DFT results

rev-vdW-DF2 predicts that the reaction Ti(CH3CH(CH3)O)* → TiO* + CH3CHCH3* on N/Ti-terminated TiN(100) has a carbon-oxygen distance in the activated complex (bond being broken) of 2.08 angstrom, an abs(ν_imag) at the TS, rigid slab of 357 1/cm, a net adsorbate charge at the transition state from Bader analysis of 0.05 e and a change in forward activation energy on including zero-point energy of -0.12 eV.
ωB97M-V/SMD//B3LYP-D4 predicts that the third transition state of the Si-Ge bond rupture mechanism in the wet etching of SiGe by aqueous OH⁻ (cluster model Si(GeH3)(OH)2-GeH3) (4 further explicit waters, etchant at 1 mol/L, associative path; at this point: H transfer) has a charge of the central Si in Knizia's intrinsic atomic orbital scheme of 1.53 e and a leaving-germanium IAO charge of -0.09 e.
rev-vdW-DF2 predicts that the band of the in-plane vibration of H bonded to three Ru (2 modes per cell) at the reacting site after the step Me* → CH2* + H* (earlier: Me is adsorbed alone) on clean Ru(0001) (1.0 nm² cell) (remark: such values missed their lab check in r2SCAN+rVV10; the product may have lower forms) has an ω_harm (intensity-weighted mean) of 727 1/cm.
r²SCAN gives InAlP2 in the P-4m2 structure with 6.25% substitution of In by C (6.8×10²⁰ cm⁻³) (ordered alloy, periodic array of neutral dopants, at the undoped r2SCAN lattice, site symmetry m, no spin-orbit coupling) (remark: not checked against measurements; another form is close in energy, and other methods may prefer it) a calculated average minority-spin in-gap impurity band energy relative to the VBM of 1.46 eV, a calculated E_min − EV for the minority-spin impurity band in the band gap of 1.38 eV, a calculated height of the minority-spin in-gap dopant band top above the VB edge of 1.52 eV, a filling fraction of the minority-spin dopant-induced band in the bandgap of 0.0 %, a C contribution to the minority-spin impurity band in the band gap of 33 % and a combined contribution of the sites adjacent to the C dopant to the spin-minority defect band in the gap of 19 %.
r²SCAN gives interstitial H near the interface of amorphous SiO2 on β-Ga2O3(-201) (1.6 Å into the amorphous SiO2 from interface 2, bonded to 1 O at charge +1, bonded to 1 Ga at charge -1) (remark: one site in one model; the H stays a proton, with its electrons on the stack's own atoms; not converged with the cell's size; its depth differs with its charge; the same calculation in HSE06 missed its lab check) an effective Hubbard correlation energy U of the defect at charge 0 of -3.64 eV.
r²SCAN+rVV10 predicts that a 6-atom Sn cluster on Si(100)-(2×1), with one H on each dimer atom (unreacted with the surface) (remark: this method missed its lab check) has a relative energy of the upright or heaped isomer with respect to the flat-lying isomer of -1.74 eV.
r²SCAN+rVV10 predicts that a C atom (bonded to H and 3 F) of intact adsorbed CHF3 on hydroxylated monoclinic ZrO2(-111), with 4.5 bridging OH per nm² (coverage 0.75 per nm²) has a C-H bond distance of 1.09 angstrom, a distance from C to its nearest bonded F neighbour of 1.33 angstrom, a max. C-F bond distance of 1.37 angstrom and a vertical distance above the highest heavy atom of the adsorbate-free surface of 1.6 angstrom.
r²SCAN predicts that a Ga vacancy near the interface of Si3N4 on the polar faces of Al0.25Ga0.75N (3.2 Å into the Al0.25Ga0.75N from interface 1, the metal face, (0001), of Al0.25Ga0.75N against Si3N4) (remark: one site in one model; a metastable level in HSE06; the defect moves or rebonds away from this site; includes a wider rearrangement of the stack; the same calculation in HSE06 missed its lab check) has a thermodynamic charge-state transition energy (+3/+2) from the valence band top of Al0.25Ga0.75N of 0.51 eV.
r²SCAN+rVV10//rev-vdW-DF2 predicts that the reaction N2* → 2 N* on Si-terminated NbSi2(10-12) precovered with 15.6 Si per nm² (1.53 nm² cell) (remark: the same calculation in rev-vdW-DF2 missed its lab check on clean surfaces' barriers; the layer has a lower arrangement that the search missed; the barrier may be far too high, as the path may not begin at the reactant's lowest pose; the layer is metastable; it binds differently on the clean surface) has a transition-state destabilization relative to the clean surface, both energies referenced to the gas (positive = less stable) of 0.29 eV.
RPBE//rev-vdW-DF2 predicts that SiH2Cl2* → SiH2Cl* + Cl* on CoSi2(111), Si-terminated, 3.6 CO nm⁻² precoverage (1.12 nm² cell) (remark: not checked against measurements) has an energy of reaction with all species adsorbed separately of -0.08 eV.
r²SCAN+rVV10//rev-vdW-DF2 gives the step HCOOH* + F* → HCOO* + HF* on Ir(211) with a preadsorbed F coverage of 12.8 nm⁻² (1.09 nm² cell) (remark: not checked against measurements; the layer rearranges into a higher form than its reference, and a lower one may exist; an adsorbed state may be short-lived) an energy of reaction with all species adsorbed separately of -0.73 eV.
DD-PBE0 on HSE06 geometries predicts that a W_Hf-Y_Hf pair in monoclinic hafnia (charge 0, spin 1/2, about C1 symmetry, nucleus: Hf with 7 O at 2.04 to 2.23 Å, 3.4 Å from the atom with the most spin) has a net spin within the atom's Voronoi cell of 0.006 electrons.